Simulation summary

thortveitite-type Tm2Si2O7(110) surface, 5.3 Å thin film by DFT (PBEsol) (remark: not the ground state) → surface energy 1.06 J/m²
Ga2BaGe2(100) surface (I4/mmm, no. 139), 17.8 Å thin film by hybrid DFT (HSE06) (remark: doubtful: it includes the strain energy of another functional's geometry) → surface energy 0.49 J/m²
TlPbCsBr6(11-20) surface (P312, no. 149), 3.8 Å thin film by PBEsol+D3(BJ) (remark: doubtful: it includes the strain energy of another functional's geometry) → surface energy 0.21 J/m²
SnPd5(110) surface (Cmme, no. 67), 4.5 Å thin film by DFT (r2SCAN) → surface energy 1.37 J/m²
Co4YBaP4(101) surface (P4/mmm, no. 123), 10.6 Å thin film by DFT (PBEsol) → surface energy 1.40 J/m²
FeHf4(100) surface (I4/m, no. 87), 3.8 Å thin film by DFT (r2SCAN) → surface energy 2.08 J/m²
OsGa2 (Fddd), (001) surface, 10.9 Å film by PET-MAD-S 1.6 (machine-learned potential) → surface energy 1.94 J/m²
Mo5W2(101) surface (I4/mmm, no. 139), 9.3 Å thin film by r2SCAN+SOC → surface energy 3.68 J/m²
InNaSi2O6(001) surface (C2/c, no. 15), 10.3 Å thin film by DFT (r2SCAN) → surface energy 1.39 J/m²
Mg4Pt2Ga3 (C2/m), (001) surface, 10.9 Å film by DFT (LDA) (remark: doubtful: it includes the strain energy of another functional's geometry) → surface energy 1.21 J/m²
Y3CBi(101) surface (P4/mbm, no. 127), 7.9 Å thin film by DFT (r2SCAN) → surface energy 1.09 J/m²
ordered ZnS0.6Se0.4(100) surface (Imm2, no. 44), 5.8 Å thin film by DFT (PBEsol) → surface energy 0.51 J/m²
PtMg2SrGe(100) surface (I4mm, no. 107), 8.8 Å thin film by DFT (r2SCAN) → surface energy 1.05 J/m²
D024 Pd3Zr(10-11) surface (P63/mmc, no. 194), 9.7 Å thin film by WC (remark: doubtful: it includes the strain energy of another functional's geometry) → surface energy 2.34 J/m²
Ti4AlSnC2 (P-6m2), (11-20) surface, 4.6 Å film by DFT (PBEsol) → surface energy 2.47 J/m²
HgTl2SiTe4(001) surface (I-42m, no. 121), 17.5 Å thin film by DFT (r2SCAN) (remark: doubtful: it includes the strain energy of another functional's geometry) → surface energy 0.56 J/m²
PdMoV2(110) surface (P4/mmm, no. 123), 8.7 Å thin film by r2SCAN+SOC → surface energy 2.26 J/m²
Al4Mn(110) surface (I4/m, no. 87), 4.4 Å thin film by DFT (PBEsol) → surface energy 1.53 J/m²
PtPdSi4 (R-3m), (11-20) surface, 4.1 Å film by MS-B86bl (remark: doubtful: it includes the strain energy of another functional's geometry) → surface energy 1.05 J/m²
In2Mg(10-10) surface (P-62m, no. 189), 4.8 Å thin film by PET-OMAD-S (machine-learned potential) → surface energy 0.58 J/m²
NaO(11-20) surface (P63/mmc, no. 194), 7.4 Å thin film by DFT (r2SCAN) → surface energy 0.78 J/m²
In3Ti3Sc(10-11) surface (P63/m, no. 176), 7.8 Å thin film by MACE-MPA-0 (machine-learned potential) → surface energy 1.25 J/m²
ordered Mg0.5Zn0.5S(11-20) surface (P3m1, no. 156), 5.8 Å thin film by hybrid DFT (HSE06) → surface energy 0.52 J/m²
Al2BPAs2 (P3m1), (11-20) surface, 7.5 Å film by DFT (r2SCAN) → surface energy 0.52 J/m²